First-principles data

Compound & System & Theory & Remark & Result \\
\hline
interstitial O near the interface of amorphous Al2O3 on amorphous In3GaZn2O8 & 6.2 Å into the amorphous In3GaZn2O8 from interface 2, bonded to 1 In + 2 O at charge +2, bonded to 2 In + 1 Zn at charge -2, Fermi level at the VBM of amorphous In3GaZn2O8, against O2 molecules & HISS & one site in one model; the defect moves or rebonds away from this site; its depth differs with its charge; not checked against measurements & formation energy for a defect charge of -1 3.00 eV \\
HfAl2O5 (amorphous) & one Ar atom, transition state at a single cell's bottleneck: centre to nearest atom of the empty glass 1.09 Å, shortest guest–glass separation Ar···O 2.43 Å & r2SCAN+rVV10 & a learned potential made the glass; bonds of the glass change; one of the path's saddles is unconfirmed, so the barrier may be too low & Bader atomic charge Q(Ar) -0.08 e; maximum atomic displacement of the glass 1.69 Å; glass strain energy 3.49 eV; residual deformation energy of the host after guest removal 0.46 eV \\
a Si vacancy with added 2 H near the interface of HfO2 on Si(001) & 3.1 Å into the Si from interface 1, the upper (001) face of Si against HfO2 & r2SCAN meta-GGA & one site in one model; not checked against measurements & binding energy of 2 H relative to free atoms (positive = bound), in charge state -1 before and after 6.04 eV; binding energy of 2 H relative to free atoms (positive = bound), in charge state -2 before and after 5.57 eV \\
bare ZnO(10-10) in the wurtzite structure & ordered monolayer of the carboxylic acid C12H24O2 (R-COOH → RCOO* + H*, R = undecyl, H* on a surface anion), 4.47 molecules/nm², 3 per cell & r2SCAN+rVV10 on rev-vdW-DF2 geometries & not checked against measurements & reaction energy per molecule relative to the uncoated surface and gas-phase molecules (negative = favorable) -2.93 eV \\